DFT results

1. GaSrP in Pnma, (010) surface plane, 9.1 Å film: SevenNet-l3i5 (machine-learned potential) surface energy 0.6 J m⁻²
2. Sn2Ge2SSe7 in P1: rVV10 near-Fermi-level density of states (DOS, window half-width ≈ 0.4 eV) 0.375 states/eV per atom
3. Sr2NaKCl6 in R3, barium-on-potassium substitution (Ba_K), 1 in 4: r2SCAN unit-cell edge length a 7.493 Å, lattice constant c 19.26 Å, ⟨d_NN⟩ (dopant site, 6-fold coordination) 3.161 Å, volume change per atom 0.162 %
4. FeY6Sb2 in P-62m: r2SCAN near-Fermi-level density of states (DOS, window half-width ≈ 0.4 eV) 0.861 states/eV per atom, spin polarization near the Fermi level -7.40 %, largest local magnetic moment (spin contribution) 2.809 Bohr magnetons
5. Na2LiTaS4 in P-42m, neutral Li vacancy, 32-atom cell, from the pure elements: r2SCAN formation enthalpy 4.1 eV
6. In4Sr2Ba3 in P-3m1, hafnium-on-strontium substitution (Hf_Sr), 1 in 8: PET-MAD-S 1.6 (machine-learned potential) energy of substitution 2.0 eV
7. Ni2YLaGe4 in C2: PBEsol near-Fermi-level density of states (DOS, window half-width ≈ 0.4 eV) 0.419 states/eV per atom
8. CuIr2Sc3 in P4/mmm, neutral iridium antisite on the scandium site (Ir_Sc) (14-fold site), 24-atom cell: HSE06 near-Fermi-level density of states (DOS, window half-width ≈ 0.4 eV) 0.345 states/eV per atom
9. FeZr6Sb2 in P31m, hafnium-on-zirconium substitution (Hf_Zr) (14-fold site), 1 in 18: HSE06 energy of substitution 0.0 eV
10. Zn4CoZr in Pmma, copper-on-cobalt substitution (Cu_Co), 25% Cu: r2SCAN unit-cell edge length a 6.666 Å, b lattice parameter 4.072 Å, lattice constant c 6.584 Å, ⟨d_NN⟩ (dopant site, 7-fold coordination) 2.458 Å, volume change per atom 0.525 %
11. L12 Cu3Pd, tantalum-on-palladium substitution (Ta_Pd), 1 in 8: r2SCAN+rVV10 energy of substitution 1.4 eV
12. Ni3Mg2Si Laves phase, neutral nitrogen interstitial (N_i), 24-atom cell: HSE06 near-Fermi-level density of states (DOS, window half-width ≈ 0.4 eV) 0.294 states/eV per atom